Relaxed structures from a DFT study of a Si dangling bond (backed by two O and one Si) near the interface of SiO2 on Si(001) (model 2)

They can include metastable forms and reference structures, such as a clean host or a free molecule. Learned potentials proposed many of the starting structures, and made any amorphous part.

A reaction's end (FH5O84Si167, charge +1, net moment 1 μB), relaxed in r2SCAN:
257
Lattice="12.1738 0 0 0 12.1738 0 0.0833 -0.0539 29.9199" pbc="T T T"
H 12.144 8.189 0.063
Si 9.077 6.949 0.184
Si 7.012 10.747 0.515
Si 4.121 5.249 0.657
O 7.865 7.931 0.661
Si 0.938 0.397 0.803
O 8.618 5.574 0.91
H 3.534 1.232 1.109
Si 10.067 2.999 1.056
O 3.881 6.798 1.066
Si 11.17 7.751 1.079
Si 4.921 1.759 1.203
Si 0.032 4.09 1.201
O 2.042 11.412 1.153
Si 10.905 11.636 1.241
Si 7.317 8.846 1.92
O 2.985 9.09 1.905
Si 6.146 0.046 2.2
Si 8.742 4.583 2.206
Si 1.137 2.326 2.283
Si 4.742 3.753 2.36
Si 3.548 7.641 2.418
Si 9.92 1.144 2.464
Si 12.058 6.059 2.451
Si 10.989 9.648 2.454
Si 2.511 10.557 2.46
Si 6.746 4.264 3.521
Si 5.6 7.994 3.515
Si 7.931 0.652 3.626
Si 9.029 9.181 3.622
Si 4.36 11.492 3.616
Si 2.962 2.994 3.667
Si 1.793 6.66 3.707
Si 10.277 5.445 3.81
Si 0.625 10.214 3.832
Si 11.648 1.804 3.859
Si 6.141 6.113 4.892
Si 3.678 1.155 4.974
Si 7.31 2.469 4.982
Si 2.401 4.821 5.046
Si 9.643 7.336 5.034
Si 4.94 9.705 5.017
Si 8.49 10.986 5.016
Si 10.979 3.644 5.149
Si 0.042 12.098 5.127
Si 1.227 8.418 5.165
Si 5.489 1.821 6.348
Si 4.297 5.467 6.306
Si 1.895 0.554 6.415
Si 9.115 3.021 6.417
Si 7.862 6.692 6.409
Si 11.5 7.873 6.436
Si 3.105 9.085 6.413
Si 6.708 10.354 6.414
Si 10.335 11.529 6.412
Si 0.621 4.256 6.482
Si 6.094 0.005 7.745
Si 4.885 3.649 7.717
Si 3.688 7.254 7.746
Si 9.735 1.185 7.765
Si 1.253 2.384 7.772
Si 8.514 4.858 7.76
Si 12.158 6.074 7.814
Si 7.284 8.518 7.771
Si 10.939 9.711 7.787
Si 2.483 10.911 7.781
Si 7.922 0.577 9.121
Si 11.584 1.766 9.12
Si 3.067 3.029 9.119
Si 6.694 4.234 9.12
Si 1.842 6.696 9.127
Si 5.467 7.902 9.139
Si 9.111 9.108 9.139
Si 0.628 10.317 9.125
Si 4.296 11.571 9.134
Si 10.328 5.446 9.154
Si 3.677 1.208 10.506
Si 7.292 2.385 10.476
Si 10.957 3.588 10.469
Si 2.442 4.856 10.472
Si 6.111 6.076 10.472
Si 9.735 7.293 10.493
Si 1.237 8.51 10.511
Si 4.873 9.743 10.495
Si 8.528 10.936 10.5
Si 12.196 12.121 10.513
Si 9.123 2.957 11.82
Si 0.596 4.231 11.819
Si 4.287 5.447 11.819
Si 6.698 10.358 11.85
Si 1.863 0.563 11.874
Si 5.494 1.8 11.897
Si 7.914 6.702 11.856
Si 11.553 7.918 11.854
Si 3.054 9.167 11.875
Si 10.368 11.498 11.883
Si 8.494 4.804 13.12
Si 3.712 7.295 13.127
Si 9.73 1.144 13.214
Si 1.273 2.423 13.167
Si 4.92 3.663 13.235
Si 12.1 6.056 13.157
Si 7.359 8.571 13.207
Si 10.999 9.699 13.315
Si 2.439 10.941 13.334
Si 6.038 12.121 13.269
Si 1.818 6.691 14.353
Si 11.611 1.8 14.477
Si 10.23 5.398 14.528
Si 5.534 7.936 14.505
Si 7.884 0.533 14.586
Si 3.104 2.99 14.561
Si 6.775 4.247 14.619
Si 9.134 9.166 14.683
Si 4.267 11.49 14.748
Si 0.614 10.358 14.751
Si 2.514 4.943 15.707
Si 10.976 3.59 15.836
Si 7.379 2.391 15.927
Si 6.268 6.186 15.885
Si 9.484 7.166 15.918
Si 1.237 8.348 15.89
Si 12.157 0.138 16.035
Si 3.699 1.228 16.032
Si 4.895 9.561 16.071
Si 8.503 10.986 16.098
O 7.777 6.806 16.818
Si 0.597 4.506 17.032
Si 4.181 5.952 17.068
Si 11.601 7.362 17.091
Si 9.353 2.555 17.216
Si 3.247 8.22 17.245
Si 10.107 0.223 17.255
Si 1.791 0.902 17.38
Si 5.622 1.766 17.36
Si 6.804 9.953 17.443
O 12.149 5.921 17.647
O 6.184 0.52 18.187
O 5.312 3.111 18.249
Si 7.487 7.804 18.311
H 2.108 11.939 18.275
O 11.421 8.351 18.353
Si 1.455 2.991 18.581
O 9.143 3.357 18.649
Si 4.315 4.289 18.747
O 2.929 8.603 18.794
O 2.885 3.601 19.098
O 8.944 7.745 19.056
O 6.409 7.003 19.228
Si 5.984 11.27 19.215
O 9.785 10.162 19.308
Si 10.261 8.644 19.436
Si 10.437 11.642 19.437
O 4.425 11.716 19.589
O 0.468 2.872 19.855
F 5.739 9.722 19.924
O 12.016 11.65 19.854
O 4.944 4.967 20.067
Si 8.881 3.228 20.255
Si 2.984 8.411 20.408
O 7.086 11.681 20.353
O 7.847 2.024 20.515
Si 5.491 6.438 20.489
O 9.639 0.176 20.644
O 2.246 0.13 20.836
O 4.202 7.383 20.767
O 8.23 4.548 20.93
O 1.518 7.89 20.896
O 10.973 8.468 20.855
Si 3.599 11.391 20.928
O 10.288 2.95 20.99
Si 8.095 0.512 21.051
O 3.176 9.84 21.098
Si 0.686 12.09 21.186
Si 11.854 2.717 21.257
Si 0.075 7.83 21.638
O 11.835 6.273 21.725
O 12.201 1.248 21.816
O 6.392 6.135 21.81
O 4.494 11.754 22.22
Si 7.335 4.875 22.258
O 0.627 10.914 22.26
O 0.141 3.775 22.369
H 7.974 0.446 22.509
O 6.521 3.538 22.723
Si 12.048 5.251 22.943
O 0.087 8.566 23.095
O 8.255 5.268 23.541
Si 12.209 10.134 23.522
Si 4.577 0.047 23.75
O 4.967 1.613 23.725
O 1.177 5.767 23.722
O 10.704 10.688 23.773
O 10.82 5.346 23.974
Si 6.108 2.693 24.052
O 3.127 11.948 24.429
Si 9.432 4.824 24.571
O 5.697 11.43 24.599
O 7.352 1.904 24.749
O 9.571 3.211 24.7
O 0.974 10.42 24.822
O 8.197 10.659 24.756
O 5.614 6.366 24.943
O 6.311 8.899 24.936
O 3.243 5.212 25.047
Si 9.724 11.102 24.992
O 5.498 3.75 25.105
O 9.676 0.553 25.161
Si 1.658 5.392 25.199
Si 6.711 10.417 25.316
Si 8.849 1.935 25.38
Si 4.759 5.112 25.505
Si 2.374 10.961 25.453
O 0.98 3.966 25.615
O 3.325 9.709 25.848
Si 6.047 7.621 25.866
O 9.203 5.487 26.038
O 1.266 6.613 26.195
O 10.298 10.212 26.218
O 2.901 2.39 26.587
O 7.378 7.265 26.715
O 0.437 1.549 26.827
Si 1.377 2.893 26.769
O 4.858 7.918 26.922
O 2.105 11.71 26.859
O 8.771 2.214 26.975
O 6.657 10.561 26.954
H 3.638 2.691 27.129
O 4.754 5.188 27.124
Si 8.287 6.043 27.247
Si 3.725 9.006 27.258
O 12.004 8.503 27.488
Si 1.085 7.438 27.575
Si 11.113 9.875 27.558
Si 0.89 0.215 27.663
O 7.33 4.825 27.756
O 2.417 8.31 27.906
O 11.981 11.208 27.88
O 5.441 2.937 28.073
O 1.153 3.692 28.145
Si 5.795 4.526 28.148
O 5.49 0.307 28.256
O 4.401 10.067 28.298
Si 5.813 10.88 28.322
O 9.279 0.144 28.476
Si 8.879 1.715 28.491
O 9.165 6.604 28.5
O 0.925 6.289 28.733
O 9.984 9.771 28.75
Si 5.87 1.686 29.02
O 1.287 0.723 29.159
O 7.465 1.82 29.268
Si 1.322 4.796 29.284
O 9.885 2.635 29.369
O 5.514 5.129 29.616
Si 9.382 11.086 29.559
O 2.891 4.732 29.749

A reaction's end (FH5O84Si167, charge +1, net moment 1 μB), relaxed in r2SCAN:
257
Lattice="12.1738 0 0 0 12.1738 0 0.0833 -0.0539 29.9199" pbc="T T T"
H 12.132 8.177 0.062
Si 9.069 6.943 0.202
Si 7.021 10.744 0.528
Si 4.112 5.245 0.663
O 7.857 7.929 0.665
Si 0.934 0.402 0.813
O 8.605 5.571 0.929
H 3.524 1.228 1.119
Si 10.063 3.002 1.085
O 3.87 6.795 1.066
Si 11.164 7.748 1.087
Si 4.911 1.754 1.212
Si 0.027 4.089 1.21
O 2.039 11.414 1.151
Si 10.905 11.638 1.256
Si 7.314 8.842 1.93
O 2.979 9.091 1.9
Si 6.144 0.046 2.206
Si 8.735 4.583 2.227
Si 1.133 2.328 2.295
Si 4.738 3.752 2.366
Si 3.541 7.642 2.418
Si 9.916 1.142 2.481
Si 12.054 6.058 2.458
Si 10.987 9.646 2.461
Si 2.508 10.558 2.459
Si 6.738 4.263 3.531
Si 5.591 7.993 3.514
Si 7.925 0.653 3.635
Si 9.025 9.181 3.624
Si 4.355 11.492 3.617
Si 2.958 2.996 3.675
Si 1.789 6.662 3.708
Si 10.274 5.448 3.82
Si 0.623 10.215 3.834
Si 11.644 1.807 3.872
Si 6.13 6.116 4.896
Si 3.676 1.156 4.977
Si 7.305 2.469 4.99
Si 9.636 7.339 5.04
Si 4.934 9.705 5.016
Si 8.485 10.985 5.019
Si 2.395 4.825 5.051
Si 0.041 12.098 5.131
Si 10.973 3.647 5.159
Si 1.22 8.418 5.166
Si 4.289 5.472 6.31
Si 1.891 0.559 6.417
Si 5.485 1.823 6.351
Si 9.108 3.027 6.425
Si 7.851 6.696 6.409
Si 11.491 7.88 6.436
Si 3.096 9.087 6.408
Si 6.7 10.355 6.411
Si 10.329 11.533 6.41
Si 0.616 4.264 6.487
Si 6.088 0.005 7.745
Si 4.882 3.652 7.717
Si 3.677 7.26 7.747
Si 9.733 1.188 7.765
Si 1.25 2.391 7.774
Si 8.501 4.866 7.764
Si 12.145 6.081 7.818
Si 7.274 8.522 7.77
Si 10.933 9.718 7.785
Si 2.475 10.91 7.777
Si 7.917 0.58 9.116
Si 11.582 1.774 9.118
Si 3.067 3.034 9.117
Si 6.683 4.245 9.127
Si 1.826 6.712 9.125
Si 5.454 7.913 9.137
Si 9.1 9.116 9.132
Si 0.617 10.328 9.12
Si 4.285 11.569 9.126
Si 10.312 5.457 9.155
Si 3.663 1.199 10.496
Si 7.285 2.387 10.467
Si 10.944 3.594 10.462
Si 2.441 4.868 10.457
Si 6.098 6.095 10.476
Si 9.725 7.31 10.493
Si 1.221 8.527 10.513
Si 4.863 9.749 10.499
Si 8.521 10.94 10.496
Si 12.19 12.128 10.512
Si 9.112 2.957 11.815
Si 0.595 4.249 11.787
Si 4.265 5.483 11.818
Si 6.69 10.367 11.848
Si 1.856 0.564 11.876
Si 5.481 1.79 11.872
Si 7.901 6.73 11.855
Si 11.537 7.94 11.858
Si 3.033 9.186 11.876
Si 10.361 11.501 11.873
Si 1.243 2.438 13.136
Si 8.499 4.823 13.089
Si 12.118 6.067 13.129
Si 3.686 7.33 13.149
Si 9.708 1.131 13.213
Si 4.901 3.659 13.174
Si 7.35 8.597 13.225
Si 10.975 9.72 13.328
Si 6.032 12.125 13.269
Si 2.425 10.944 13.357
Si 1.788 6.74 14.382
Si 11.594 1.795 14.452
Si 3.072 3.04 14.498
Si 6.734 4.268 14.529
Si 10.263 5.428 14.463
Si 5.511 7.963 14.517
Si 7.869 0.514 14.607
Si 9.132 9.166 14.711
Si 0.592 10.35 14.77
Si 4.267 11.502 14.755
Si 2.544 4.984 15.691
Si 7.402 2.447 15.85
Si 10.968 3.603 15.773
Si 6.35 6.201 15.819
Si 9.399 7.111 15.874
Si 12.14 0.144 16.023
Si 3.659 1.285 15.955
Si 1.153 8.351 15.974
Si 4.859 9.569 16.127
Si 8.486 10.979 16.174
O 7.863 6.656 16.439
Si 0.603 4.486 16.952
Si 4.216 6.029 17.035
Si 11.481 7.293 17.132
Si 5.561 1.987 17.188
Si 9.35 2.611 17.194
Si 10.098 0.276 17.265
Si 1.79 0.907 17.342
Si 3.205 8.224 17.292
O 12.121 5.859 17.6
Si 6.743 9.956 17.568
O 5.316 3.324 18.081
O 6.022 0.823 18.208
H 2.164 11.952 18.23
Si 1.452 2.992 18.511
O 11.323 8.106 18.519
O 9.144 3.4 18.639
Si 4.265 4.388 18.704
O 2.992 8.539 18.89
O 2.886 3.591 19.024
Si 6.014 11.614 19.035
O 9.872 10.168 19.199
Si 7.276 8.326 19.306
O 8.831 7.833 19.411
Si 10.472 11.655 19.428
O 6.261 7.061 19.45
Si 10.233 8.648 19.561
O 4.515 11.389 19.613
O 0.466 2.911 19.789
O 12.045 11.667 19.867
O 4.86 4.921 20.106
Si 8.907 3.238 20.243
O 7.047 11.752 20.267
O 7.89 2.013 20.486
Si 2.941 8.336 20.502
Si 5.381 6.353 20.646
O 9.635 0.093 20.672
F 7 9.138 20.654
O 2.316 0.032 20.793
O 1.444 7.909 20.94
Si 8.107 0.509 21.037
O 10.312 2.903 20.96
O 8.25 4.53 20.971
O 4.082 7.273 20.968
O 10.971 8.65 20.984
Si 3.647 11.282 20.971
Si 11.893 2.744 21.207
O 3.242 9.744 21.212
Si 0.745 12.093 21.181
Si 12.2 7.897 21.726
O 0.15 1.296 21.776
O 11.726 6.357 21.794
O 6.311 6.003 21.93
O 4.546 11.742 22.221
O 0.145 3.839 22.296
Si 7.347 4.802 22.307
O 0.663 10.959 22.301
H 7.919 0.407 22.485
O 6.599 3.424 22.748
Si 12.023 5.277 22.946
O 0.119 8.613 23.186
O 8.257 5.236 23.581
Si 12.227 10.19 23.568
O 1.165 5.784 23.713
Si 4.596 0.021 23.766
O 4.966 1.587 23.752
O 10.717 10.738 23.789
O 10.827 5.292 24.014
Si 6.122 2.646 24.091
O 3.141 11.92 24.422
Si 9.433 4.79 24.609
O 5.71 11.404 24.614
O 9.55 3.175 24.722
O 7.336 1.846 24.823
O 8.208 10.646 24.764
O 6.323 8.883 24.948
O 0.968 10.479 24.879
O 3.247 5.21 25.014
O 5.617 6.354 24.956
Si 9.73 11.094 25.02
O 5.507 3.746 25.092
O 9.676 0.537 25.227
Si 1.662 5.397 25.185
Si 6.727 10.396 25.334
Si 8.84 1.912 25.433
Si 4.754 5.099 25.5
Si 2.392 10.974 25.489
O 0.983 3.971 25.602
Si 6.055 7.605 25.879
O 3.323 9.707 25.875
O 9.212 5.457 26.071
O 1.288 6.612 26.195
O 10.305 10.179 26.223
O 2.921 2.439 26.55
O 7.389 7.251 26.723
O 0.457 1.551 26.818
Si 1.387 2.902 26.758
O 4.865 7.908 26.933
O 2.153 11.744 26.889
O 8.771 2.227 27.018
O 6.671 10.545 26.97
O 4.735 5.163 27.119
H 3.638 2.652 27.157
Si 8.285 6.025 27.267
Si 3.735 8.995 27.279
O 12.021 8.497 27.494
Si 1.097 7.428 27.581
Si 11.13 9.869 27.564
Si 0.905 0.224 27.668
O 7.313 4.815 27.763
O 2.43 8.295 27.926
O 12.004 11.206 27.857
O 5.438 2.92 28.08
O 1.157 3.687 28.14
Si 5.778 4.513 28.149
O 5.5 0.295 28.262
O 4.416 10.054 28.316
Si 5.828 10.869 28.34
O 9.284 0.144 28.492
Si 8.876 1.714 28.528
O 9.16 6.588 28.519
O 0.924 6.278 28.732
O 10.007 9.776 28.761
Si 5.867 1.674 29.034
O 1.274 0.736 29.168
O 7.46 1.81 29.299
Si 1.317 4.786 29.287
O 9.881 2.636 29.399
O 5.498 5.124 29.613
Si 9.392 11.083 29.573
O 2.883 4.72 29.758

A reaction's end (FH5O84Si167, charge +1, net moment 1 μB), relaxed in r2SCAN:
257
Lattice="12.1738 0 0 0 12.1738 0 0.0833 -0.0539 29.9199" pbc="T T T"
H 12.134 8.19 0.061
Si 9.072 6.955 0.202
Si 7.009 10.747 0.547
Si 4.118 5.257 0.672
O 7.856 7.933 0.669
Si 0.928 0.401 0.825
O 8.617 5.574 0.917
H 3.528 1.236 1.132
Si 10.066 3.002 1.083
O 3.893 6.812 1.058
Si 11.17 7.755 1.088
O 2.047 11.422 1.145
Si 4.913 1.767 1.224
Si 0.029 4.09 1.218
Si 10.902 11.636 1.258
Si 7.319 8.841 1.943
O 3.001 9.104 1.887
Si 6.148 0.059 2.216
Si 8.743 4.589 2.22
Si 1.14 2.331 2.298
Si 4.743 3.765 2.374
Si 3.555 7.655 2.414
Si 9.928 1.148 2.483
Si 12.063 6.065 2.458
Si 10.999 9.651 2.466
Si 2.52 10.566 2.455
Si 6.751 4.273 3.529
Si 5.6 8 3.511
Si 7.939 0.658 3.634
Si 9.039 9.185 3.622
Si 4.36 11.498 3.617
Si 2.965 3.003 3.679
Si 1.808 6.675 3.695
Si 10.282 5.454 3.815
Si 0.644 10.219 3.827
Si 11.656 1.808 3.875
Si 6.149 6.125 4.894
Si 3.69 1.164 4.976
Si 7.324 2.476 4.984
Si 2.408 4.84 5.044
Si 9.654 7.345 5.041
Si 4.955 9.716 5.017
Si 8.506 10.992 5.018
Si 0.062 12.103 5.13
Si 10.986 3.653 5.154
Si 1.239 8.428 5.165
Si 5.507 1.823 6.344
Si 4.312 5.476 6.299
Si 1.91 0.56 6.417
Si 9.127 3.027 6.421
Si 7.876 6.699 6.404
Si 11.519 7.881 6.428
Si 3.122 9.091 6.401
Si 6.721 10.358 6.407
Si 10.351 11.534 6.405
Si 0.635 4.272 6.475
Si 6.116 0.01 7.742
Si 4.911 3.655 7.702
Si 3.707 7.265 7.738
Si 9.753 1.188 7.762
Si 1.27 2.403 7.76
Si 8.527 4.867 7.76
Si 12.168 6.085 7.813
Si 7.301 8.527 7.767
Si 10.96 9.721 7.78
Si 2.509 10.918 7.773
Si 7.938 0.578 9.121
Si 11.603 1.789 9.104
Si 3.101 3.03 9.094
Si 6.716 4.239 9.116
Si 10.347 5.455 9.149
Si 1.865 6.702 9.112
Si 5.49 7.904 9.131
Si 9.13 9.116 9.125
Si 0.649 10.325 9.107
Si 4.318 11.565 9.128
Si 2.487 4.857 10.439
Si 3.699 1.211 10.487
Si 7.317 2.392 10.474
Si 10.969 3.6 10.47
Si 6.133 6.083 10.469
Si 9.753 7.309 10.481
Si 1.266 8.523 10.495
Si 4.9 9.742 10.493
Si 8.55 10.938 10.5
Si 0.053 12.145 10.479
Si 9.136 2.982 11.832
Si 0.657 4.226 11.768
Si 4.316 5.453 11.811
Si 7.945 6.706 11.846
Si 11.579 7.932 11.826
Si 10.403 11.54 11.842
Si 1.884 0.568 11.851
Si 5.511 1.798 11.873
Si 3.082 9.16 11.873
Si 6.723 10.335 11.859
Si 1.279 2.421 13.145
Si 8.514 4.834 13.14
Si 12.172 6.051 13.079
Si 3.74 7.294 13.139
Si 9.755 1.16 13.211
Si 4.94 3.653 13.212
Si 7.389 8.549 13.23
Si 6.062 12.118 13.247
Si 11.053 9.757 13.254
Si 2.461 10.95 13.315
Si 1.833 6.711 14.35
Si 10.349 5.399 14.436
Si 11.628 1.818 14.486
Si 3.11 2.997 14.516
Si 5.581 7.86 14.545
Si 7.896 0.529 14.565
Si 6.764 4.269 14.604
Si 9.226 9.175 14.617
Si 0.643 10.375 14.738
Si 4.289 11.501 14.721
Si 2.419 4.904 15.673
Si 9.903 7.246 15.73
Si 10.976 3.612 15.837
Si 7.406 2.41 15.882
Si 1.345 8.409 15.902
Si 12.171 0.145 16.032
Si 3.678 1.238 15.999
Si 6.108 6.068 15.996
Si 4.885 9.55 16.044
Si 8.588 10.995 16.067
Si 4.011 5.919 17.034
Si 0.576 4.511 17.051
Si 11.768 7.421 17.082
Si 5.584 1.919 17.233
Si 9.346 2.599 17.208
O 7.235 6.423 17.199
Si 6.944 9.637 17.17
Si 10.124 0.248 17.279
Si 3.28 8.217 17.27
Si 1.79 0.921 17.378
O 0.074 5.966 17.679
O 6.143 0.694 18.217
O 5.281 3.193 18.203
H 2.111 11.966 18.287
Si 7.409 7.566 18.356
O 11.389 8.35 18.358
Si 1.447 2.998 18.59
O 9.116 3.42 18.639
Si 4.254 4.344 18.737
O 2.994 8.585 18.846
F 6.421 10.405 18.785
O 8.893 7.602 19.047
O 2.877 3.581 19.156
O 9.655 10.076 19.277
Si 10.177 8.555 19.398
Si 10.342 11.544 19.429
Si 5.896 11.866 19.415
O 6.303 7.294 19.527
O 4.365 11.628 19.715
O 0.463 2.829 19.867
O 11.9 11.525 19.918
O 4.946 5.011 20.034
Si 8.871 3.304 20.239
Si 2.896 8.36 20.45
O 7.857 2.072 20.496
O 9.508 0.063 20.635
Si 5.403 6.452 20.615
O 6.844 11.922 20.683
O 2.136 0.072 20.833
O 10.85 8.408 20.848
O 4.062 7.323 20.922
O 1.394 7.924 20.864
O 10.265 2.972 20.975
O 8.19 4.585 20.957
Si 3.464 11.348 21.05
Si 8.113 0.64 21.189
O 3.168 9.78 21.159
Si 0.572 12.038 21.215
Si 11.828 2.708 21.255
Si 12.137 7.808 21.635
O 11.792 6.237 21.732
O 12.093 1.213 21.803
O 6.286 6.069 21.925
Si 7.296 4.844 22.31
O 0.604 10.905 22.331
O 4.375 11.762 22.293
O 0.127 3.746 22.377
H 8.122 0.651 22.647
O 6.54 3.462 22.745
Si 12.022 5.223 22.957
O 12.168 8.547 23.089
O 8.218 5.248 23.581
Si 12.159 10.101 23.57
O 1.145 5.757 23.731
Si 4.511 0.047 23.835
O 4.93 1.601 23.77
O 10.664 10.683 23.806
O 10.788 5.306 23.976
Si 6.086 2.671 24.1
O 3.063 11.942 24.496
Si 9.406 4.801 24.602
O 5.65 11.412 24.627
O 9.526 3.184 24.709
O 7.311 1.872 24.815
O 8.152 10.668 24.766
O 0.941 10.355 24.861
O 5.58 6.371 24.964
O 6.28 8.895 24.955
Si 9.682 11.087 25.034
O 5.477 3.764 25.104
O 3.216 5.216 25.05
O 9.646 0.537 25.2
Si 1.63 5.394 25.215
Si 8.819 1.92 25.429
Si 6.676 10.409 25.353
Si 4.726 5.116 25.524
Si 2.327 10.923 25.51
O 0.955 3.966 25.629
Si 6.03 7.616 25.893
O 3.307 9.691 25.883
O 9.199 5.471 26.062
O 1.241 6.625 26.197
O 10.248 10.176 26.241
O 2.897 2.402 26.547
O 7.377 7.259 26.711
O 0.428 1.545 26.828
Si 1.371 2.888 26.776
O 2.06 11.676 26.907
O 8.765 2.222 27.012
O 4.852 7.914 26.96
O 6.633 10.551 26.982
H 3.619 2.638 27.142
O 4.723 5.176 27.139
Si 8.274 6.037 27.267
Si 3.712 8.995 27.3
O 11.987 8.507 27.502
Si 1.062 7.432 27.594
Si 11.077 9.866 27.587
Si 0.847 0.215 27.689
O 7.304 4.821 27.748
O 2.4 8.295 27.931
O 11.923 11.22 27.878
O 5.427 2.923 28.073
O 1.177 3.677 28.156
Si 5.774 4.513 28.158
O 5.483 0.302 28.275
O 4.385 10.065 28.329
Si 5.803 10.874 28.368
O 9.254 0.141 28.495
Si 8.867 1.714 28.53
O 9.149 6.602 28.512
O 0.901 6.269 28.73
O 9.957 9.765 28.778
Si 5.854 1.684 29.043
O 1.248 0.732 29.172
O 7.449 1.831 29.29
Si 1.317 4.785 29.302
O 9.88 2.632 29.393
O 5.508 5.119 29.623
Si 9.365 11.089 29.593
O 2.887 4.744 29.761
